First-principles data

r2SCAN run on amorphous InGaZnO4 (cooled at 3 K/ps), Zn atom (bonded to 4 O; 3.12 Å from the defect) at an O vacancy (charge 0; the missing O was bonded to 1 Ga and 3 Zn; nearest metals Ga at 1.6 Å, Zn at 1.8 Å, Zn at 1.8 Å, Zn at 3.1 Å and Ga at 3.4 Å) (remark: not checked against measurements; a learned potential made the glass; with the core hole its sign may differ) finished: initial-state Zn 1s core-level binding energy shift relative to the Zn average in the defect-free film = 0.58 eV, initial-state Zn 1s core-level binding energy shift relative to the same atom in the defect-free structure = 0.49 eV